Computed values

When the transition state for the gas-phase silylation reaction CoCl₂ + SiHCl₃ → Co(SiCl₃)Cl + HCl (quartet path) is calculated with ωB97X-D3(BJ), the absolute frequency of the imaginary mode is 259 cm-1, the Co···Cl separation in the additional bonding contact between the reactants is 2.42 angstrom, the bond order (Mayer) of the additional Co···Cl bonding interaction between the reactants is 0.44, the Co···H separation in the additional bonding contact between the reactants is 1.97 angstrom, the bond order (Mayer) of the additional Co···H bonding interaction between the reactants is 0.13 and the sum of Hirshfeld charges on the atoms of the first reactant is -0.05 e. When interstitial Ru in Ga3AlP4 (P-43m) (an ordered alloy) is calculated with hybrid DFT (HSE06) (remark: a lower state may be missing; a charge may not be stable; this method missed its lab check), the lowest value of q among the stable charge states is -2 e. We ran DD-PBE0 on HSE06 geometries on a nitrogen–nitrogen defect pair (NO–NO) in c-diindium trioxide (charge +2, spin 1, about C2 symmetry, nucleus: O with 4 In at 2.13 to 2.25 Å, 3.5 Å from the atom with the most spin, mean of 2 alike) and found that its ¹⁷O hyperfine coupling (Axx + Ayy + Azz)/3 is -2.39 MHz, its electron–nuclear dipolar coupling constant T for ¹⁷O (A∥ = A_iso + 2T) is -0.97 MHz, its e²qQ/h for ¹⁷O is 1.77 MHz and its atomic spin population (Voronoi partitioning) is 0.011 electrons. We ran r2SCAN+rVV10 on Y-doped SrZrO₃ perovskite with 1 Y on Zr sites and 1 interstitial hydrogen per 8 f.u. (lowest arrangement found, stress-free, space group P1) (remark: not checked against measurements) and found that its effective co-ordination number of zirconium is 5.9, its greatest distance of any Zr atom from its ideal site is 0.11 angstrom, its avg. bond distance for Y is 2.225 angstrom, its shortest Y–ligand distance is 2.196 angstrom, its effective co-ordination number of yttrium is 5.9 and its greatest distance of any Y atom from its ideal site is 0.02 angstrom.